DFT results

CaB2O4 (space group C2/c, No. 15) by HSE => computed band gap 7.18 eV
HgSO4 (space group C2/c, No. 15) by r2SCANh => net magnetic moment μ 0.00 Bohr magnetons per atom